Within rev-vdW-DF2//r²SCAN+rVV10, the reaction C4H10N* + H2 → BuNH2 + H* at a full inhibitor layer of butylamine (bound by BuNH2 → C4H10N* + ½ H2; 5.6 per nm²) on TiN (100), bare (1.78 nm² cell) (remark: r2SCAN+rVV10 missed its lab check on layers' densities and losses) is found to have an activation barrier (from the adsorbed state) of 0.27 eV, a transition-state energy (relative to the separated reactants) of 0.22 eV, a reaction energy (from the separated reactants to the adsorbed products) of -0.32 eV, a reaction energy (from the separated reactants to the separated products) of 1.39 eV, a reaction energy (from the separated reactants to the separated products, with the surface annealed) of 1.06 eV and a desorption energy of the gaseous product of 1.71 eV.

The reaction OMe* + HfCl4 → Cl* + HfCl3(OMe) on α-cristobalite SiO2(101) surface with 4.9 OCH3 groups per nm² (1.63 nm² cell) was studied in r²SCAN+rVV10, where its length of the new Cl-Si bond in the product equals 2.03 Å.

The reaction [C4H9S]* + ZrCl4 → Cl* + [C4H9S]ZrCl3* at a full inhibitor layer of butanethiol (bound by BuSH → C4H9S* + ½ H2; 6.1 per nm²), less one molecule per cell, on bare W(110) slab (1.48 nm² cell) was studied in r²SCAN+rVV10 (remark: the reference layer relaxed to a lower form), where its reacting Zr-S distance at the transition state equals 2.69 Å, its reacting Zr-Cl distance at the transition state equals 2.62 Å, its reacting Cl-W distance at the transition state equals 3.29 Å and its reacting S-W distance at the transition state equals 3.04 Å.

Bis(ethylcyclopentadienyl)ruthenium adsorbed on a full inhibitor layer of butylphosphonic acid (bound by BuPO3H2 → PC4H10O3* + ½ H2; 5.4 per nm²) on bare Co(0001) slab (1.47 nm² cell) was studied in optB88-vdW//r²SCAN+rVV10 (remark: not checked against measurements), where its molecular adsorption energy (negative if bound) equals -0.67 eV.

Within r²SCAN+rVV10, the reaction O-H* + HfCpCl3 → O-Hf(C5H5)Cl2* + HCl (HfCpCl3 = trichloro(cyclopentadienyl)hafnium) on amorphous RuO2 film on Ru(0001) bearing 3.8 OH/nm² (model of the native oxide on Ru) (1.57 nm² cell) (remark: not checked against measurements; one patch of a glass that a learned potential made; other bonds change too) is found to have a reaction energy (from the separated reactants to the separated products) of -0.65 eV.

Within r²SCAN+rVV10, the reaction Mo(PhEt)2 → C16H19Mo* + H* (by C-H scission, with the H going to the surface's N; Mo(PhEt)2 = bis(ethylbenzene)molybdenum) on distorted cubic TaN(100), bare (1.54 nm² cell) (remark: this method missed its lab check on barriers; a higher saddle may lie on the way; a structure isn't fully relaxed; the adsorbed molecule has a nearly broken bond; the ideal slab's distortion is peculiar to this cell) is found to have an activation barrier (from the adsorbed state) of 0.72 eV.

Within transition-state theory on rev-vdW-DF2//r²SCAN+rVV10, the reaction [C6H4FN]H* + Hf(NMe2)4 → [C6H4FN]Hf(NMe2)3* + HNMe2 (Hf(NMe2)4 = tetrakis(dimethylamido)hafnium) at a full inhibitor layer of FC6H4NH2 (bound by FC6H4NH2 + OH* → C6H5NF* + H2O; 3.3 per nm²) on amorphous HfO2 with 6.7 OH/nm² (1.19 nm² cell, gas at 10 Pa) (remark: not checked against measurements; an unconfirmed saddle; one patch of a glass that a learned potential made; other bonds change too; with estimated vibrations) is found to have a log10 of the rate constant of the reaction from the adsorbed state in s⁻¹ (250 °C) of 1.5.

HfCl4 adsorbed on a full inhibitor layer of butanethiol (bound by BuSH → C4H9S* + ½ H2; 5.0 per nm²) on Mo(110) surface covered by half a monolayer of oxygen on triply coordinated sites in a (2×1) pattern (1.82 nm² cell, gas at 10 Pa) was studied in transition-state theory on r²SCAN+rVV10 (remark: not checked against measurements; with estimated vibrations), where its log10 of the equilibrium fractional coverage by the intact molecule, ignoring reactions (250 °C) equals -8.6.